Simulation summary

| Compound | Symmetry | Case | Method | Result |
|---|---|---|---|---|
| Ni$_{2}$MnFe | P$\bar{6}$m2, no. 187 | (1,1) superlattice | GGA-PBEsol | density 9.064 g/cm³; mean distance to the nearest neighbour 2.437 Å; lattice constant a 2.452 Å; lattice constant c 8.027 Å; mean distance from Fe to its 12 nearest neighbours 2.466 Å; mean distance from Mn to its 12 nearest neighbours 2.442 Å |
| ordered TiTa$_{0.5}$Nb$_{0.5}$SiGe | Pmm2, no. 25 | (2,2) superlattice | GGA-PBE | density 7.353 g/cm³; mean distance to the nearest neighbour 2.700 Å; lattice constant a 2.980 Å; lattice constant b 16.84 Å; lattice constant c 5.138 Å; mean distance from Ta to its 12 nearest neighbours 2.854 Å |